Calculated properties

CsSbSe2 [P21/c] by r²SCAN → net moment 0.0 μB/atom
silver scandium telluride AgSc$_2$Te$_3$ [#12] by r²SCAN → volume 26 Å³/atom
intermetallic TaGa [#63] by r²SCAN → bulk modulus 184 GPa
hexagonal close-packed xenon by rev-vdW-DF2 → net moment 0.0 μB/atom